diamond cubic silicon [Fd-3m, #227], N–S defect pair (NSi–SSi), charge 0, spin 1/2, about C3v symmetry, nucleus: Si with 4 Si at 2.36 to 2.37 Å, 5.92 Å from the atom with the most spin, mean of 6 alike by r²SCAN on HSE06 geometries (remark: the cell is far too small for this state; sensitive to the k-mesh; the isotropic part lacks core polarization) => isotropic part of the ²⁹Si hyperfine tensor -15.1 MHz, anisotropic ²⁹Si hyperfine constant b (A∥ = a + 2b) -0.46 MHz
4H-silicon carbide, Cl–Si defect pair (ClC–SiC), 4H polytype, charge +2, spin 1/2, on the hexagonal site of C and the quasi-cubic site of C, about Cs symmetry, nucleus: Si with 3 C at 1.84 Å, 1 Cl at 2.54 Å and 3 Si at 2.62 to 2.64 Å, with the most spin by r²SCAN on HSE06 geometries (remark: the isotropic part lacks core polarization) => isotropic part of the ²⁹Si hyperfine tensor -166 MHz, anisotropic ²⁹Si hyperfine constant b (A∥ = a + 2b) -47.2 MHz
zinc-blende SiGe, Mn at an interstitial site (Mn_i), an ordered alloy, charge 0, spin 3/2, about C3v symmetry, nucleus: Si with 4 Ge at 2.40 Å, 4.59 Å from the atom with the most spin, mean of 6 alike by DD-PBE0 on HSE06 geometries (remark: the ground state is unsure; the isotropic part lacks core polarization) => isotropic part of the ²⁹Si hyperfine tensor 1.08 MHz, anisotropic ²⁹Si hyperfine constant b (A∥ = a + 2b) -0.28 MHz
low quartz (silicon dioxide), Hf–Hf defect pair (HfSi–HfSi), charge +1, spin 1/2, about C1 symmetry, nucleus: Si with 4 O at 1.59 to 1.63 Å, 3.53 Å from the atom with the most spin by DD-PBE0 on HSE06 geometries (remark: the isotropic part lacks core polarization) => isotropic part of the ²⁹Si hyperfine tensor 2.20 MHz, anisotropic ²⁹Si hyperfine constant b (A∥ = a + 2b) -0.36 MHz
beta-silicon nitride [P63/m, #176], C–Si defect pair (CN–SiN), charge +1, spin 1/2, on the N site with 3 Si at a mean 1.73 Å and the N site with 3 Si at a mean 1.73 Å, about C1 symmetry, nucleus: Si with 3 N at 1.73 to 1.76 Å and 1 C at 1.86 Å, 2.88 Å from the atom with the most spin by HSE06 (remark: this charge is never the stable one; the isotropic part lacks core polarization) => isotropic part of the ²⁹Si hyperfine tensor -23.8 MHz, anisotropic ²⁹Si hyperfine constant b (A∥ = a + 2b) -1.49 MHz
zircon (ZrSiO4), F–vacancy defect pair (FO–VSi), charge 0, spin 1/2, about Cs symmetry, nucleus: Si with 4 O at 1.62 to 1.64 Å, 4.33 Å from the atom with the most spin, mean of 2 alike by PBEsol on HSE06 geometries (remark: the isotropic part lacks core polarization) => isotropic part of the ²⁹Si hyperfine tensor 0.70 MHz, anisotropic ²⁹Si hyperfine constant b (A∥ = a + 2b) -0.13 MHz
sinoite (disilicon dinitride oxide), B–F defect pair (BSi–FO), charge -1, spin 1/2, about C1 symmetry, nucleus: Si with 1 O at 1.63 Å and 3 N at 1.69 to 1.75 Å, 3.26 Å from the atom with the most spin by DD-PBE0 on HSE06 geometries (remark: this charge is never the stable one; the isotropic part lacks core polarization) => isotropic part of the ²⁹Si hyperfine tensor -56.6 MHz, anisotropic ²⁹Si hyperfine constant b (A∥ = a + 2b) -3.81 MHz